Relaxed structures from a DFT study of the reaction O-H* + Si(OMe)4 + H2O → O-Si(OMe)3* + MeOH + H2O (first ligand exchange) on α-cristobalite SiO2(101) with 4.9 single silanols per nm²

They can include metastable forms, forms that only their symmetry keeps from distorting, and reference structures, such as a clean host or a free molecule. Many lattices were held, and may come from another functional. Learned potentials proposed many of the starting structures, and made any amorphous part.

A slab (3 C, 24 H, 67 O and 33 Si atoms), relaxed in r2SCAN+rVV10 with the first 40 atoms held:
127
Lattice="12.8567 0 0 -2.0524 12.6918 0 0 0 27.5" pbc="T T F"
H 7.08 2.814 6
H 3.353 5.987 6
H -0.375 9.16 6
H 8.755 12.333 6
H 1.73 0.184 6.474
H 10.859 3.357 6.474
H 7.132 6.53 6.474
H 3.405 9.703 6.474
O 5.86 1.102 7.332
O 2.133 4.275 7.332
O 11.262 7.448 7.332
O 7.535 10.621 7.332
Si 6.589 2.542 7.355
Si 2.862 5.715 7.355
Si -0.866 8.888 7.355
Si 8.264 12.061 7.355
Si 2.254 0.295 7.843
O 9.267 0.518 7.773
Si 11.383 3.467 7.843
O 5.539 3.691 7.773
Si 7.656 6.64 7.843
O 1.812 6.864 7.773
Si 3.929 9.813 7.843
O 10.941 10.037 7.773
O 0 2.816 7.898
O 9.129 5.989 7.898
O 5.402 9.162 7.898
O 1.675 12.335 7.898
Si 5.232 0.017 8.345
O 2.383 1.84 8.29
Si 1.505 3.19 8.345
O 11.512 5.013 8.29
Si 10.634 6.363 8.345
O 7.785 8.186 8.29
Si 6.907 9.536 8.345
O 4.058 11.358 8.29
O 7.806 2.577 8.414
O 4.078 5.75 8.414
O 0.351 8.923 8.414
O 9.481 12.096 8.414
Si 10.772 11.238 8.846
Si 9.11 1.721 8.852
O 10.409 2.68 8.863
Si 5.378 4.891 8.853
O 6.68 5.847 8.865
Si 1.651 8.065 8.853
O 2.954 9.021 8.868
O -0.772 12.183 8.87
O 5.251 0.625 9.846
O 1.535 3.841 9.816
O 10.685 7.014 9.818
O 6.914 10.172 9.829
O 5.187 4.298 10.345
O 10.491 10.662 10.328
O 8.958 1.15 10.354
O 1.462 7.492 10.355
O 0.17 2.108 11.235
O 9.225 5.326 11.189
Si 4.626 0.376 11.315
Si 0.897 3.556 11.262
Si 10.011 6.74 11.251
O 5.487 8.517 11.275
Si 6.279 9.932 11.292
O 1.766 11.658 11.285
O -0.16 4.728 11.612
O 8.985 7.934 11.595
O 3.614 1.586 11.676
O 5.283 11.142 11.667
Si 11.043 10.815 11.837
Si 9.451 1.374 11.883
Si 5.689 4.511 11.872
Si 1.939 7.668 11.892
O -0.347 10.145 11.904
O 10.923 0.76 12.142
O 7.169 3.904 12.094
O 3.417 7.071 12.126
O 5.805 6.08 12.229
O 9.573 2.943 12.256
Si 8.708 4.301 12.34
O 2.025 9.229 12.322
Si 1.147 10.583 12.317
O -1.64 12.364 12.264
O 5.78 0.359 12.447
Si 12.484 1.083 12.378
O 2.073 3.62 12.364
O 11.166 6.739 12.386
Si 4.964 7.45 12.383
O 7.466 9.929 12.391
Si -0.379 5.864 12.747
O 8.39 0.623 12.829
Si 3.374 2.749 12.784
O 4.663 3.728 12.848
O 0.898 6.856 12.833
Si 8.764 9.044 12.754
O 10.049 10.03 12.846
Si 5.104 12.271 12.826
O -0.105 1.76 13.838
O 8.91 5.026 13.792
O 1.127 11.243 13.79
O 5.143 8.068 13.874
H 0.829 1.8 14.109
O 2.957 2.132 14.222
H 9.807 4.972 14.152
O -0.727 5.156 14.174
H 8.67 7.369 14.231
H 6.047 8.261 14.16
O 8.44 8.306 14.169
H -0.375 4.269 14.32
O 5.071 11.659 14.313
H 3.493 1.417 14.634
H 4.393 11.03 14.613
H 2.301 8.419 15.031
H -1.25 10.743 15.211
Si 1.672 11.31 15.304
O 4.253 0.155 15.471
O 2.942 10.334 15.575
C 2.777 8.933 15.87
H 3.768 8.511 16.02
H -1.027 12.31 16.032
C -0.88 11.228 16.119
O 0.497 10.91 16.337
H 6.086 0.182 16.44
H 5.12 1.678 16.529
C 5.081 0.589 16.562
H 2.167 8.814 16.768
H -1.445 10.861 16.976
H 4.657 0.27 17.518

A slab (3 C, 24 H, 67 O and 33 Si atoms), relaxed in r2SCAN+rVV10 with the first 40 atoms held:
127
Lattice="12.8567 0 0 -2.0524 12.6918 0 0 0 27.5" pbc="T T F"
H 7.08 2.814 6
H 3.353 5.987 6
H -0.375 9.16 6
H 8.755 12.333 6
H 1.73 0.184 6.474
H 10.859 3.357 6.474
H 7.132 6.53 6.474
H 3.405 9.703 6.474
O 5.86 1.102 7.332
O 2.133 4.275 7.332
O 11.262 7.448 7.332
O 7.535 10.621 7.332
Si 6.589 2.542 7.355
Si 2.862 5.715 7.355
Si -0.866 8.888 7.355
Si 8.264 12.061 7.355
Si 2.254 0.295 7.843
O 9.267 0.518 7.773
Si 11.383 3.467 7.843
O 5.539 3.691 7.773
Si 7.656 6.64 7.843
O 1.812 6.864 7.773
Si 3.929 9.813 7.843
O 10.941 10.037 7.773
O 0 2.816 7.898
O 9.129 5.989 7.898
O 5.402 9.162 7.898
O 1.675 12.335 7.898
Si 5.232 0.017 8.345
O 2.383 1.84 8.29
Si 1.505 3.19 8.345
O 11.512 5.013 8.29
Si 10.634 6.363 8.345
O 7.785 8.186 8.29
Si 6.907 9.536 8.345
O 4.058 11.358 8.29
O 7.806 2.577 8.414
O 4.078 5.75 8.414
O 0.351 8.923 8.414
O 9.481 12.096 8.414
Si 10.772 11.237 8.847
Si 9.11 1.721 8.851
O 10.409 2.68 8.864
Si 5.378 4.891 8.853
O 6.68 5.847 8.866
Si 1.651 8.065 8.853
O 2.953 9.021 8.868
O -0.772 12.184 8.87
O 5.252 0.623 9.847
O 1.535 3.841 9.816
O 10.684 7.014 9.818
O 6.915 10.172 9.829
O 5.188 4.298 10.345
O 10.492 10.662 10.329
O 8.959 1.15 10.353
O 1.46 7.493 10.355
O 0.172 2.104 11.234
O 9.227 5.324 11.187
Si 4.628 0.373 11.316
Si 0.898 3.553 11.263
Si 10.012 6.739 11.251
O 5.49 8.514 11.275
Si 6.279 9.93 11.292
O 1.769 11.654 11.287
O -0.16 4.722 11.617
O 8.984 7.931 11.596
O 3.616 1.582 11.677
O 5.282 11.139 11.667
Si 11.044 10.813 11.839
Si 9.452 1.372 11.882
Si 5.69 4.509 11.872
Si 1.94 7.665 11.892
O -0.346 10.143 11.906
O 10.924 0.759 12.141
O 7.17 3.901 12.093
O 3.417 7.067 12.122
O 5.805 6.077 12.232
O 9.574 2.941 12.255
Si 8.71 4.3 12.339
O 2.026 9.224 12.328
Si 1.148 10.579 12.319
O -1.64 12.361 12.268
O 5.781 0.358 12.448
Si 12.484 1.08 12.377
O 2.074 3.614 12.367
O 11.167 6.737 12.385
Si 4.964 7.447 12.382
O 7.467 9.929 12.39
Si -0.379 5.862 12.748
O 8.392 0.621 12.828
Si 3.377 2.745 12.785
O 4.665 3.725 12.848
O 0.901 6.851 12.834
Si 8.764 9.042 12.755
O 10.05 10.026 12.847
Si 5.105 12.269 12.826
O -0.105 1.759 13.838
O 8.911 5.024 13.792
O 1.128 11.239 13.792
O 5.136 8.066 13.873
H 0.829 1.805 14.105
H 9.81 4.976 14.149
O 2.963 2.126 14.222
O -0.729 5.158 14.176
H 8.664 7.365 14.229
H 6.038 8.262 14.163
O 8.437 8.303 14.168
H -0.377 4.272 14.325
O 5.074 11.658 14.313
H 3.5 1.411 14.632
H 4.396 11.03 14.615
H 2.481 8.38 14.991
H -1.283 10.596 15.335
Si 1.683 11.304 15.303
O 4.266 0.148 15.469
O 2.955 10.329 15.57
H -0.993 12.279 15.844
C 2.813 8.929 15.875
C -0.864 11.227 16.124
H 3.791 8.557 16.169
O 0.514 10.908 16.344
H 6.088 0.183 16.458
H 5.113 1.674 16.539
C 5.08 0.584 16.569
H 2.094 8.798 16.686
H -1.398 11.041 17.056
H 4.646 0.262 17.521

A slab (3 C, 24 H, 67 O and 33 Si atoms), relaxed in r2SCAN+rVV10 with the first 40 atoms held:
127
Lattice="12.8567 0 0 -2.0524 12.6918 0 0 0 27.5" pbc="T T F"
H 7.08 2.814 6
H 3.353 5.987 6
H -0.375 9.16 6
H 8.755 12.333 6
H 1.73 0.184 6.474
H 10.859 3.357 6.474
H 7.132 6.53 6.474
H 3.405 9.703 6.474
O 5.86 1.102 7.332
O 2.133 4.275 7.332
O 11.262 7.448 7.332
O 7.535 10.621 7.332
Si 6.589 2.542 7.355
Si 2.862 5.715 7.355
Si -0.866 8.888 7.355
Si 8.264 12.061 7.355
Si 2.254 0.295 7.843
O 9.267 0.518 7.773
Si 11.383 3.467 7.843
O 5.539 3.691 7.773
Si 7.656 6.64 7.843
O 1.812 6.864 7.773
Si 3.929 9.813 7.843
O 10.941 10.037 7.773
O 0 2.816 7.898
O 9.129 5.989 7.898
O 5.402 9.162 7.898
O 1.675 12.335 7.898
Si 5.232 0.017 8.345
O 2.383 1.84 8.29
Si 1.505 3.19 8.345
O 11.512 5.013 8.29
Si 10.634 6.363 8.345
O 7.785 8.186 8.29
Si 6.907 9.536 8.345
O 4.058 11.358 8.29
O 7.806 2.577 8.414
O 4.078 5.75 8.414
O 0.351 8.923 8.414
O 9.481 12.096 8.414
Si 10.772 11.237 8.846
Si 9.11 1.721 8.851
O 10.409 2.68 8.864
Si 5.378 4.891 8.853
O 6.68 5.847 8.866
Si 1.651 8.065 8.853
O 2.953 9.022 8.868
O -0.772 12.183 8.87
O 5.252 0.624 9.847
O 1.535 3.84 9.817
O 10.684 7.013 9.818
O 6.914 10.173 9.829
O 5.189 4.297 10.345
O 10.488 10.662 10.328
O 8.959 1.149 10.353
O 1.461 7.492 10.355
O 0.171 2.103 11.233
O 9.226 5.324 11.191
Si 4.627 0.372 11.315
Si 0.898 3.552 11.263
Si 10.012 6.739 11.252
O 5.493 8.513 11.276
Si 6.28 9.931 11.292
O 1.771 11.651 11.284
O -0.162 4.72 11.617
O 8.985 7.932 11.597
O 3.613 1.578 11.677
O 5.281 11.138 11.669
Si 11.044 10.812 11.835
Si 9.452 1.37 11.882
Si 5.691 4.507 11.872
Si 1.941 7.664 11.893
O -0.346 10.14 11.896
O 10.925 0.757 12.141
O 7.17 3.899 12.095
O 3.419 7.069 12.125
O 5.805 6.074 12.231
O 9.575 2.94 12.254
Si 8.71 4.298 12.341
O 2.024 9.222 12.329
Si 1.145 10.576 12.314
O -1.638 12.36 12.264
O 5.78 0.358 12.447
Si 12.485 1.078 12.376
O 2.073 3.612 12.368
O 11.168 6.737 12.385
Si 4.967 7.447 12.383
O 7.47 9.932 12.389
Si -0.379 5.861 12.748
O 8.392 0.62 12.828
Si 3.376 2.742 12.785
O 4.664 3.722 12.847
O 0.902 6.847 12.833
Si 8.765 9.044 12.754
O 10.053 10.026 12.847
Si 5.104 12.269 12.827
O -0.104 1.755 13.837
O 8.912 5.019 13.795
O 1.117 11.238 13.786
O 5.144 8.064 13.874
H 0.831 1.803 14.103
H 9.812 4.974 14.149
O 2.962 2.124 14.222
O -0.73 5.157 14.176
H 8.669 7.373 14.235
H 6.047 8.256 14.162
O 8.434 8.308 14.168
H -0.378 4.271 14.325
O 5.069 11.66 14.314
H 3.492 1.405 14.634
H 4.39 11.031 14.613
H 2.465 8.368 14.993
H -1.307 10.669 15.319
Si 1.668 11.287 15.298
O 4.235 0.135 15.484
O 2.948 10.321 15.556
C 2.82 8.92 15.866
H -0.971 12.303 15.943
H 3.808 8.552 16.132
C -0.868 11.232 16.147
O 0.503 10.866 16.335
H 6.058 0.172 16.472
C 5.044 0.556 16.593
H 5.062 1.647 16.587
H 2.125 8.787 16.697
H -1.402 10.995 17.067
H 4.617 0.208 17.538

A slab (3 C, 24 H, 67 O and 33 Si atoms), relaxed in r2SCAN+rVV10 with the first 40 atoms held:
127
Lattice="12.8567 0 0 -2.0524 12.6918 0 0 0 27.5" pbc="T T F"
H 7.08 2.814 6
H 3.353 5.987 6
H -0.375 9.16 6
H 8.755 12.333 6
H 1.73 0.184 6.474
H 10.859 3.357 6.474
H 7.132 6.53 6.474
H 3.405 9.703 6.474
O 5.86 1.102 7.332
O 2.133 4.275 7.332
O 11.262 7.448 7.332
O 7.535 10.621 7.332
Si 6.589 2.542 7.355
Si 2.862 5.715 7.355
Si -0.866 8.888 7.355
Si 8.264 12.061 7.355
Si 2.254 0.294 7.843
O 9.266 0.518 7.774
Si 11.383 3.467 7.843
O 5.539 3.691 7.774
Si 7.656 6.64 7.843
O 1.812 6.864 7.774
Si 3.929 9.813 7.843
O 10.942 10.037 7.774
O 0 2.816 7.898
O 9.129 5.989 7.898
O 5.402 9.162 7.898
O 1.675 12.335 7.898
Si 5.232 0.017 8.345
O 2.383 1.84 8.29
Si 1.505 3.19 8.345
O 11.512 5.013 8.29
Si 10.634 6.363 8.345
O 7.785 8.186 8.29
Si 6.907 9.536 8.345
O 4.058 11.358 8.29
O 7.806 2.577 8.414
O 4.078 5.75 8.414
O 0.351 8.923 8.414
O 9.48 12.096 8.414
Si 10.772 11.238 8.846
Si 9.11 1.72 8.853
O 10.409 2.679 8.864
Si 5.378 4.891 8.853
O 6.68 5.848 8.866
Si 1.652 8.066 8.853
O 2.954 9.022 8.869
O -0.772 12.183 8.871
O 5.253 0.625 9.846
O 1.535 3.84 9.817
O 10.683 7.014 9.818
O 6.915 10.174 9.828
O 5.189 4.299 10.346
O 10.487 10.66 10.326
O 8.959 1.147 10.354
O 1.463 7.494 10.355
O 0.168 2.107 11.238
O 9.228 5.325 11.195
Si 4.628 0.375 11.314
Si 0.898 3.554 11.265
Si 10.013 6.739 11.253
O 5.497 8.513 11.276
Si 6.282 9.931 11.292
O 1.769 11.656 11.281
O -0.156 4.728 11.619
O 8.987 7.932 11.602
O 3.615 1.583 11.675
O 5.281 11.136 11.668
Si 11.046 10.812 11.831
Si 9.453 1.368 11.883
Si 5.692 4.508 11.873
Si 1.944 7.67 11.891
O -0.345 10.139 11.888
O 10.924 0.754 12.143
O 7.171 3.9 12.096
O 3.422 7.073 12.124
O 5.806 6.075 12.234
O 9.575 2.937 12.255
Si 8.711 4.296 12.343
O 2.028 9.23 12.324
Si 1.145 10.58 12.31
O -1.635 12.361 12.256
O 5.781 0.358 12.447
Si 12.485 1.077 12.377
O 2.075 3.615 12.368
O 11.17 6.741 12.385
Si 4.97 7.448 12.384
O 7.472 9.935 12.389
Si -0.375 5.868 12.749
O 8.391 0.617 12.828
Si 3.377 2.744 12.785
O 4.665 3.725 12.847
O 0.904 6.857 12.834
Si 8.767 9.048 12.756
O 10.055 10.03 12.846
Si 5.104 12.267 12.827
O -0.102 1.744 13.841
O 8.914 5.014 13.798
O 1.111 11.243 13.782
O 5.145 8.066 13.875
H 0.832 1.783 14.11
O 2.966 2.126 14.224
H 9.814 4.962 14.154
O -0.726 5.169 14.18
H 8.681 7.386 14.248
H 6.048 8.262 14.162
O 8.438 8.318 14.174
H -0.347 4.298 14.348
O 5.067 11.656 14.314
H 3.501 1.41 14.635
H 4.386 11.028 14.611
H 2.452 8.36 14.996
H -1.288 10.895 15.257
Si 1.663 11.289 15.293
O 4.24 0.133 15.482
O 2.937 10.314 15.548
C 2.804 8.917 15.868
H 3.791 8.548 16.14
C -0.862 11.292 16.183
H -0.942 12.384 16.176
O 0.499 10.876 16.334
H 6.088 0.234 16.416
C 5.054 0.534 16.596
H 4.992 1.619 16.675
H 2.106 8.79 16.697
H -1.423 10.899 17.031
H 4.689 0.084 17.523

A slab (3 C, 24 H, 67 O and 33 Si atoms), relaxed in r2SCAN+rVV10 with the first 40 atoms held:
127
Lattice="12.8567 0 0 -2.0524 12.6918 0 0 0 27.5" pbc="T T F"
H 7.08 2.814 6
H 3.353 5.987 6
H -0.375 9.16 6
H 8.755 12.333 6
H 1.73 0.184 6.474
H 10.859 3.357 6.474
H 7.132 6.53 6.474
H 3.405 9.703 6.474
O 5.86 1.102 7.332
O 2.133 4.275 7.332
O 11.262 7.448 7.332
O 7.535 10.621 7.332
Si 6.589 2.542 7.355
Si 2.862 5.715 7.355
Si -0.866 8.888 7.355
Si 8.264 12.061 7.355
Si 2.254 0.295 7.843
O 9.267 0.518 7.773
Si 11.383 3.467 7.843
O 5.539 3.691 7.773
Si 7.656 6.64 7.843
O 1.812 6.864 7.773
Si 3.929 9.813 7.843
O 10.941 10.037 7.773
O 0 2.816 7.898
O 9.129 5.989 7.898
O 5.402 9.162 7.898
O 1.675 12.335 7.898
Si 5.232 0.017 8.345
O 2.383 1.84 8.29
Si 1.505 3.19 8.345
O 11.512 5.013 8.29
Si 10.634 6.363 8.345
O 7.785 8.186 8.29
Si 6.907 9.536 8.345
O 4.058 11.358 8.29
O 7.806 2.577 8.414
O 4.078 5.75 8.414
O 0.351 8.923 8.414
O 9.481 12.096 8.414
Si 9.109 1.722 8.847
Si 5.379 4.891 8.849
Si 10.773 11.236 8.849
O 10.409 2.679 8.865
O 6.68 5.85 8.866
Si 1.651 8.067 8.859
O 2.956 9.02 8.866
O -0.773 12.185 8.869
O 5.245 0.638 9.835
O 1.551 3.826 9.826
O 10.682 7.009 9.82
O 6.902 10.174 9.833
O 8.944 1.145 10.347
O 5.204 4.285 10.337
O 10.497 10.656 10.328
O 1.465 7.512 10.368
O 0.163 2.101 11.227
O 9.222 5.325 11.197
Si 4.619 0.377 11.3
Si 0.908 3.538 11.273
Si 10.015 6.737 11.255
O 5.508 8.512 11.303
Si 6.298 9.925 11.307
O 1.826 11.632 11.304
O -0.141 4.718 11.617
O 8.99 7.928 11.607
O 3.594 1.572 11.663
O 5.296 11.125 11.716
Si 11.079 10.804 11.83
Si 9.471 1.369 11.861
Si 5.701 4.497 11.863
Si 1.946 7.679 11.909
O -0.308 10.152 11.866
O 10.931 0.736 12.101
O 7.178 3.884 12.112
O 3.425 7.064 12.119
O 9.593 2.936 12.236
O 5.815 6.064 12.22
O -1.623 12.358 12.248
Si 8.721 4.289 12.342
O 5.815 0.44 12.391
Si 12.488 1.062 12.361
O 2.062 3.571 12.405
O 11.172 6.724 12.386
Si 4.971 7.431 12.39
O 2.042 9.225 12.373
O 7.496 9.944 12.391
Si 1.165 10.591 12.369
Si -0.367 5.857 12.748
O 8.417 0.626 12.831
Si 3.387 2.722 12.789
O 4.67 3.713 12.829
O 0.909 6.846 12.838
Si 8.791 9.051 12.759
O 10.087 10.015 12.84
Si 5.102 12.316 12.788
O -0.139 1.74 13.826
O 8.932 4.98 13.809
O 1.048 11.29 13.81
O 5.149 8.015 13.895
H 9.844 4.953 14.138
H 0.755 1.649 14.189
O 3.072 2.091 14.248
O -0.726 5.144 14.172
H 6.052 8.198 14.188
O 8.442 8.325 14.175
H -0.358 4.264 14.32
H 8.725 7.408 14.273
O 4.904 11.729 14.284
H 6.518 2.196 14.364
H 1.68 11.171 14.547
H 3.722 1.488 14.65
H 3.476 9.209 15.103
C 6.149 2.063 15.385
O 5.357 0.862 15.481
H 5.504 2.904 15.638
Si 4.052 12.104 15.604
O 2.809 11.063 15.812
C 3.054 9.655 16.006
H 6.994 2.026 16.078
H 2.096 9.19 16.24
H 3.746 9.504 16.839
O 5.093 12.055 16.842
C 4.682 12.311 18.183
H 6.147 0.542 18.252
H 4.081 11.483 18.57
H 5.58 12.415 18.792
